A (010)-oriented surface of orthorhombic VO2 (vanadium oxide) (space group Pca2_1, orthorhombic) (outermost layer O, subsurface V, O and O) was studied in r2SCAN+U, where its surface energy equals 1.44 J/m2.

the CrB-type SrSi(110) surface (space group Cmcm, orthorhombic) (outermost layer Sr, subsurface Si) was studied in DFT (r2SCAN), where its surface energy equals 0.98 J/m2.

The (11-20) surface of Tb7FeI12 (space group R-3) (ending in I over I) was studied in r2SCAN+rVV10, where its surface energy equals 0.22 J/m2.

A (111)-oriented surface of orthorhombic LaYO3 (lanthanum yttrium oxide) (space group Ibca, orthorhombic) (outermost layer 2 O, subsurface O) was studied in DFT (r2SCAN), where its surface energy equals 0.84 J/m2.

Within DFT (r2SCAN), the (011) surface of α-Cu3V2O8 (space group P-1) (ending in Cu over O) is found to have a surface energy of 0.68 J/m2.

Within DFT (r2SCAN), a (100)-oriented surface of orthorhombic Ca2Pd2Si (calcium palladium silicide) (space group Fdd2, orthorhombic) (outermost layer half a layer of Si, subsurface Ca) is found to have a surface energy of 1.09 J/m2.

Within DFT (r2SCAN), a (10-10)-oriented surface of hexagonal YCuAl intermetallic (space group P-62m, hexagonal) (outermost layer Y, subsurface Cu) is found to have a surface energy of 1.53 J/m2.

The (001) surface of CuPt2S4 (space group P2/m) (ending in half a plane of Pt over Cu) was studied in DFT (r2SCAN), where its surface energy equals 0.72 J/m2.